annealed Ga-doped Si (Ga content 10^15.4 cm⁻³, growth temperature 1200 °C, hydrogen pressure during growth 10^0 bar, annealing temperature 600 °C); VASP (PBEsol with hybrid band edges); log10 of the holes per cm³ 15.40; acceptor level 0.0431 eV; log10 of the compensating charge per cm³ 12.96
Ga-doped Ge with a doping level of 10^20.11 cm⁻³ and a growth temperature of 600 °C; VASP (PBEsol with hybrid band edges); log10 of the holes per cm³ 20.11; log10 of the compensating charge per cm³ 12.41; supersaturation -0.160 eV
aluminum-doped 4H-SiC with a doping concentration of 10^20.2 cm⁻³, annealed at 1200 °C after growth at 1700 °C, an anion share of 1 and a hydrogen pressure of 10^−1 bar; our DFT code (r2SCAN) (remark: hydrogen from H2 or its compound with the anion, whichever gives it the lower chemical potential); log10 of the holes per cm³ 19.77; log10 of the compensating charge per cm³ 15.64; supersaturation 0.0159 eV
SnSe co-doped with 10^18.63 cm⁻³ Na and 10^19.4 cm⁻³ Pb and grown at 290 °C with an anion share of 1; VASP (PBEsol with hybrid band edges); log10 of the holes per cm³ 18.63; acceptor level 0.00163 eV; supersaturation -0.175 eV
niobium-doped WSe₂ with a dopant concentration of 10^19.7 cm⁻³, annealed at 650 °C after growth at 675 °C, an anion share of 0.6 and a hydrogen partial pressure of 10^−0.5 bar; VASP (PBEsol with hybrid band edges); log10 of the holes per cm³ 18.88; acceptor level 0.139 eV; supersaturation -0.395 eV
BAs incorporating 50% BP and 10^19.2 beryllium atoms per cm³, grown at 725 °C with anion share 1 under a hydrogen pressure of 10^−3.5 bar and subsequently heat-treated at 575 °C; VASP (PBEsol with hybrid band edges); log10 of the holes per cm³ 19.20; log10 of the compensating charge per cm³ 14.03; supersaturation 0.576 eV
BAs, doped with 10^18.5 cm⁻³ Be, grown at 900 °C with anion share 0 and 10^−3 bar of hydrogen, annealed at 575 °C; VASP (PBEsol); log10 of the holes per cm³ 18.42; supersaturation -0.547 eV
MoS2, doped with 10^19.5 cm⁻³ Nb, grown at 1000 °C with anion share 0.7; VASP (PBEsol); log10 of the holes per cm³ 19.04; log10 of the solubility per cm³ 20.84; supersaturation -0.817 eV